We ran r2SCAN on BiF$_4$K [R-3m, rhombohedral] and found that its length of lattice vector a is 4.134 angstrom, its cell parameter along the c axis is 20.74 angstrom, its crystallographic density D<sub>x</sub> is 5.258 g cm⁻³ and its average nearest-neighbour interatomic distance is 2.378 angstrom. When trigonal Si<sub>3</sub>CGe<sub>2</sub> [P3m1] (-1.5% biaxial strain in the (0001) plane) is calculated with PBEsol, the length of lattice vector a is 3.588 angstrom, the cell parameter along the c axis is 9.176 angstrom, the crystallographic density D<sub>x</sub> is 3.921 g cm⁻³, the average nearest-neighbour interatomic distance is 2.140 angstrom, the minimum first-shell distance around Ge is 2.296 angstrom and the distance from Ge to its farthest first-shell neighbor is 2.386 angstrom. We ran PBEsol on Li12Mn4SO11 [Amm2] (+3% biaxial strain in the (010) plane) (remark: not the ground state) and found that its length of lattice vector a is 3.668 angstrom, its unit-cell parameter b is 12.61 angstrom, its cell parameter along the c axis is 13.28 angstrom, its crystallographic density D<sub>x</sub> is 2.765 g cm⁻³, its average nearest-neighbour interatomic distance is 1.904 angstrom and its minimum first-shell distance around S is 2.230 angstrom. When FeCo7 [P-6m2] (-0.8% biaxial strain in the (0001) plane) is calculated with PBEsol, the length of lattice vector a is 4.871 angstrom, the cell parameter along the c axis is 4.016 angstrom, the crystallographic density D<sub>x</sub> is 9.427 g cm⁻³, the average nearest-neighbour interatomic distance is 2.430 angstrom, the minimum first-shell distance around Fe is 2.435 angstrom and the distance from Fe to its farthest first-shell neighbor is 2.455 angstrom.